## BaZrSe₂ in P6₃/mmc
N12-SX results
computed band gap: 0.00 eV

## V₄Au₂CN in P-3m1
HSE06 hybrid DFT results
volume: 12.1 Å³/atom

## Zr₂N in P-31m
r²SCAN+D3(BJ) results
formation energy: -1.38 eV/atom

## BaPb₂S₃ in P-3m1
PET-OMat-S (machine-learned potential) results
shear modulus (Hill average): 25.99 GPa
Young's modulus (Hill average): 65.84 GPa
elastic constant C11: 79.68 GPa
elastic constant C12: 26.71 GPa
elastic constant C13: 35.47 GPa
elastic constant C33: 68.66 GPa

## CsPbInCl6 in P312
MACE-MPA-0 (machine-learned potential) results
remark: without LO-TO splitting
highest zone-center phonon: 252 cm-1

## Ruddlesden-Popper Ba2SnO4 in I4/mmm
HSE06 hybrid DFT results
computed band gap: 4.37 eV

## ordered Ba₀.₅Ca₁.₅BeN₂ in Amm2
DFT (PBEsol) results
formation energy: -0.88 eV/atom

## Cs₂PbCl₂At₂ in I4/mmm, uniaxial ε_[110] = +2%, ε_⊥ = 0
r2SCAN meta-GGA results
energy relative to the unstrained cell: 1.643 meV/atom
uniaxial stress, positive in tension: 0.562 GPa

## LaH₂Br in R-3m
DFT-LDA results
elastic constant C13: 12.21 GPa
elastic constant C33: 43.59 GPa
elastic constant C44: 10.98 GPa
Poisson's ratio (Hill average): 0.256

## Li₂SiS₃ in Cc
r²SCAN+D3(BJ)-ATM results
mean electronic relative permittivity: 4.048
long-wavelength refractive index (mean over directions): 2.012

## Rh₇Ga in Fm-3m, [001] axis strained uniaxially by +2.4%
GFN1-xTB (tight binding) results
remark: without LO-TO splitting
highest zone-center phonon: 250 cm-1

## SnCd₂Te₃ in Ama2
DFT (PBEsol) results
remark: without LO-TO splitting
highest zone-center phonon: 122 cm-1

## Rb₂CdF₂I₂ in I4/mmm
SevenNet-0 (machine-learned potential) results
shear modulus (Hill average): 7.43 GPa
Young's modulus (Hill average): 18.88 GPa
elastic constant C11: 33.56 GPa
elastic constant C12: 21.58 GPa
elastic constant C13: 5.06 GPa
elastic constant C33: 13.78 GPa

## AgAl₇ in P4/mmm
PET-OMAD-S (machine-learned potential) results
remark: without LO-TO splitting
highest zone-center phonon: 294 cm-1

## Na₂MnSnCl₆ in R3
rSCAN results
magnetic moment: 0.50 μB/atom

## BeCd3O4 in I-42m
DFT-LDA results
electron effective mass: 0.11 m_e